Computed values

* aqueous [Bi(C2H4NO2)(OH)(H2O)4]⁺, capped trigonal prismatic, singlet, ligand bound by 1 amine N and 1 carboxyl O; ligand, in any protonation state: glycinate: B3LYP-D4/C-PCM with 12 explicit outer waters ⟨r(Bi–O_carboxyl)⟩ 2.334 Å, ⟨r(Bi–N_amine)⟩ 2.442 Å, average Bi–OH bond length 2.206 Å, mean bond length ⟨Bi–O_w⟩ 2.677 Å, number of solute–H···OH₂ hydrogen bonds to the outer waters 9, count of accepted hydrogen bonds from outer-sphere water 8